Formula & Space group & System & Functional & Remark & Result \\
\hline
orthorhombic TaOsTe4 & No. 31 & r2SCAN-optimized geometry with lattice parameters a < b < c & LAK & without dispersion, so weakly bound layers or chains may lie too far apart & product ρλ of resistivity and mean free path (constant mean free path, along a) 28.8 ×10⁻¹⁶ Ω m²; product ρλ of resistivity and mean free path (constant mean free path, along b) 130 ×10⁻¹⁶ Ω m²; product ρλ of resistivity and mean free path (constant mean free path, along c) 334 ×10⁻¹⁶ Ω m²; product ρλ of resistivity and mean free path (constant mean free path, from the conductivity's mean over directions) 66.2 ×10⁻¹⁶ Ω m² \\
bare (110) face of molybdenum & - & (cyclopentadienyl)indium adsorbed, slab cell with a surface area of 1.12 nm² & optB88-vdW//r2SCAN+rVV10 & not checked against measurements; the adsorbed molecule has a nearly broken bond & molecular adsorption energy (negative if bound) -2.24 eV \\
cubic TaC (tantalum(IV) carbide) & No. 225 & Mn in solid solution, rich limits from the elemental reference phases or the onset of spontaneous vacancy formation, neglecting secondary compound phases & RPBE on r2SCAN geometries & not checked against measurements & equilibrium activation energy of diffusion as an interstitial, from its most stable site (Ta-rich) 6.25 eV; equilibrium activation energy of diffusion as an interstitial, from its most stable site (C-rich) 6.67 eV \\
bare Si(100), with buckled dimers (p(2×2)) & - & surface Si atom (bonded to 3 Si, and to Cl of the adsorbate; 0.3 Å below the adsorbate-free surface's top heavy atom; one of 2 alike) beside intact adsorbed SOCl2, coverage 0.85 per nm² & PBEsol ΔSCF on r2SCAN+rVV10 geometries & its lab check passed, but had no case like this; at best metastable, as a reacted form is lower; a bond of the surface opens & core-level Si 2p3/2 binding energy (from the vacuum level of the adsorbate-free surface, calibrated to one measured line) 105.15 eV; core-level Si 2p3/2 binding-energy shift (relative to the substrate's own line) 0.81 eV \\
the gas-phase dissociative electron attachment e⁻ + BMeF2 → BMeF⁻ + F & - & - & ωB97M-V//ωB97X-D3(BJ) & not checked against measurements & thermochemical threshold energy at 0 K 7.03 eV \\
adsorbate-free Ta (110) facet & - & C atom (in C2H5S; bonded to 2 H, C and S) of reacted EtSH (split into C2H5S (on Ta) and H (on Ta)), surface concentration Γ = 0.81 nm⁻² & RPBE ΔSCF on r2SCAN+rVV10 geometries & not checked against measurements; other products may be lower & core-level C 1s binding-energy shift (relative to C bonded to 2 H, C and S in gaseous EtSH, after adding the adsorbate-free surface's work function) -1.78 eV \\
gas-phase EI fragmentation pathway RuO2F2 + e⁻ → RuO2F + F⁺ + 2e⁻ & - & - & PBE0-D3(BJ)//ωB97X-D3(BJ) & not checked against measurements & thermochemical threshold energy at 0 K 20.49 eV \\
one S atom on free-standing monolayer h-BN with a divacancy & - & at the transition state for passing through & HSE06-D3(BJ) on r2SCAN+rVV10 geometries & bonds of the sheet break open; the top is no saddle, but the path's highest minimum & calculated gap between the filled and empty levels at Γ (in a periodic sheet of 70 atoms) 3.82 eV \\
m-zirconium(IV) oxide & - & zirconium-site ruthenium, spin-polarized, total moment 1 μB at charge state -3 and 0 μB at charge state -4, not the lowest-energy structure but a metastable one at charge state -4 & DD-r2SCAN & one charge is never the lowest (negative U); it has rearranged away from the named sites; the host also self-traps holes; such values missed their lab check & emission width at 0 K (hole capture at charge -4) 0.45 eV \\
Cl-atom loss on electron ionization of gaseous SiCl3(OSiH3) (products: SiCl2(OSiH3)⁺ + Cl + 2 e⁻) & - & - & ωB97M-V//ωB97X-D3(BJ) & not checked against measurements & thermochemical threshold energy at 0 K 12.06 eV \\
gas-phase reaction CH3C(CH2)NC(CH3)NCCH2 → CH3C(CH2)NCCH2 + CH2CNH & - & - & r2SCAN+rVV10//PBE0-D3(BJ) & not checked against measurements & reaction enthalpy at 298 K 123.1 kJ/mol \\
Ta4N5 & I4/m & Ag migration by the interstitial mechanism & PBEsol on r2SCAN geometries & not checked against measurements; a lower path may be missing & migration barrier (along [001]) 4.45 eV; upper bound on the migration barrier (in all three dimensions) 4.84 eV; solution energy at the highest saddle (against bulk Ag) 8.82 eV \\
gas-phase reaction Sn(NH2)3(NMe2) → Sn(NH2)3 + NMe2 & - & - & a collision-limit estimate on ωB97M-V//PBE0-D3(BJ) & not checked against measurements & log10 of an upper bound on the high-pressure rate constant in s⁻¹ (200 °C) -7.5; log10 of an upper bound on the high-pressure rate constant in s⁻¹ (300 °C) -2.8; log10 of an upper bound on the high-pressure rate constant in s⁻¹ (400 °C) 0.5 \\
β-Si3N4 & P63/m & vacancy of N, charge +1, on the N site with 3 Si at 1.73 Å, atom: Si with 3 N at 1.72 Å, 1.7 Å from the defect & DFT (r2SCAN) & the vacancy's electrons may be shared out unevenly & Bader charge of Si (ground state) 2.48 e; change in the Bader charge of Si (from the perfect crystal) -0.60 e \\
amorphous InGaZnO4 with 6.9 OH per nm² & - & reaction HfCl4 → HfCl3* + Cl*, 1.16 nm² cell, gas at 10 Pa & transition-state theory on ωB97M-V//r2SCAN+rVV10 & r2SCAN+rVV10 missed its lab check on sticking probabilities; a lower path may exist; an unconfirmed saddle; includes a rearrangement of the surface; one patch of a glass that a learned potential made; other bonds change too; the adsorbed molecule has a nearly broken bond; the slab has a lower form; with estimated vibrations & Arrhenius activation energy of the reaction from the adsorbed state (250 °C) 1.45 eV; log10 of the rate constant of the reaction from the adsorbed state in s⁻¹ (250 °C) -1.2; log10 of the forward rate per site in s⁻¹, ignoring the reverse reaction (250 °C) -1.2 \\
freestanding Hf0.5Zr0.5O2 membrane with (101) faces and 5 cation layers, derived from the tetragonal P42/nmc polymorph & - & hkl relative to a 3.6 Å × 3.6 Å × 5.2 Å cell, alternating Hf and Zr cation planes, each surface covered with 5 H2O per 45 Å² cell & r2SCAN+rVV10 & not checked against measurements & polar displacement of the cations relative to the anions in the film's middle (in-plane magnitude) 0.030 Å; polar displacement of the cations relative to the anions in the film's middle (out-of-plane magnitude) 0.007 Å \\